compound  space group  case  theory  result
Ag3Au3In  P63/m  -  r2SCAN meta-GGA  D_calc 13.64 g cm⁻³; formation energy ΔEcp relative to the most competing phases 46 meV/atom; cohesive energy per atom 3.12 eV per atom; DOS at EF 0.25 per eV per atom
IrSn₂  Fm3̄m  -  the RPA on a second structure type (on r2SCAN's orbitals)  RPA relative energy of the rutile structure 123 meV/atom; abs(ΔE_RPA) relative to the rutile phase 123 meV/atom
NaSi2N3  Cmc21  -  AFQMC on cohesion (against r2SCAN)  auxiliary-field quantum Monte Carlo correction to the cohesive energy 0.06 eV per atom
ordered HgTe₀.₈Se₀.₂  R3m  -  HSE06+D3  calculated energy gap 0.00 eV
KSbTeO₆  P3̄1c  -  the RPA on the volume (on r2SCAN's orbitals)  RPA equilibrium volume 15.60 Å^3/atom
Zn₃MnS₄  I4̄2m  double counting: following, bands: pbesol, kelvin: 600  PBEsol+DMFT at 600 K  share of the density of states projected onto magnetic ions at the poorer edge of that gap 0.00 %
MnNi₄  I4/m  -  r2SCAN meta-GGA  D_calc 8.66 g cm⁻³; formation energy ΔEcp relative to the most competing phases 54 meV/atom; cohesive energy per atom 4.48 eV per atom; DOS at EF 0.73 per eV per atom
Mn₄Co₅Ga  P4/mmm  -  PBEsol+DMFT at 600 K with a fixed double counting, paramagnetic  band gap of the paramagnetic state from DMFT 0.0 eV; largest DMFT instantaneous on-site magnetic moment (z component) 3.53 Bohr magnetons; largest dynamically screened local magnetic moment along a single axis in the paramagnetic phase (DMFT) 3.31 Bohr magnetons